Simulation summary

r2SCAN+rVV10 gives monoclinic NaTaO3 (sodium tantalate) (C2/m) a net spin moment of 0.00 μB/atom.
r2SCAN gives monoclinic Pa3Mn2Al3 (C2/m) (remark: the magnetic order is undecided) a net spin moment of 0.03 μB/atom.
r2SCAN gives rhombohedral Zr30AlSn18Si5 (R-3m) a net spin moment of 0.00 μB/atom.
r2SCAN+rVV10 gives triclinic (NO2)8Mo(AsF6)7F6 (P-1) (remark: the magnetic order is undecided) a net spin moment of 0.01 μB/atom.
r2SCAN gives hexagonal NdPt3Al2 (P6/mmm) (remark: 4f moments left out) a net spin moment of 0.00 μB/atom.
r2SCAN+rVV10 gives orthorhombic Sr2Ta2O7 (strontium pyrotantalate) (Cmc21) a net spin moment of 0.00 μB/atom.
r2SCAN gives tetragonal ThCo2B2 (I4/mmm) a net spin moment of 0.00 μB/atom.
r2SCAN gives cubic AgGa5S8 (F-43m) a net spin moment of 0.00 μB/atom.
r2SCAN+U predicts that Na2Ni7O14 (P-1) (remark: the magnetic order is undecided) has a net spin moment of 0.00 μB/atom.
r2SCAN gives orthorhombic ZrIrZn (Cmcm) a net spin moment of 0.00 μB/atom.
r2SCAN gives monoclinic Sc4Se5S (C2/m) a net spin moment of 0.00 μB/atom.
r2SCAN+rVV10 gives rhombohedral Y3CoO6 (R-3) a net spin moment of 0.00 μB/atom.
r2SCAN+rVV10 gives monoclinic Zn3Ta2O8 (C2/c) a net spin moment of 0.00 μB/atom.
r2SCAN+rVV10 gives Ag2CdSiTe3S (Cm) a net spin moment of 0.00 μB/atom.
r2SCAN+U gives HfV3O9 (Cc) a net spin moment of 0.00 μB/atom.
r2SCAN gives Be4Te3Se (P-4m2) a net spin moment of 0.00 μB/atom.